Simulation summary

Within DFT (r2SCAN), Ni6MnGe (No. 225) is found to have a width of the hyperbolic energy window of 0.00 eV, a C* of 4, a CIELAB lightness of 83, an a* of -3, a b* component in CIE L*a*b* color space of 3 and a lowest plasma energy ħω_p over all polarisations of 4.02 eV.